NbW2CrP2 [P4mm] by DFT-PBE -> a 3.182 Å, cell parameter along the c axis 8.660 Å
WMoO6 [Pm], biaxially strained by +3% in the ordered crystal's own (001) plane by rVV10 -> a 3.992 Å, unit cell dimension b 3.858 Å, cell parameter along the c axis 7.017 Å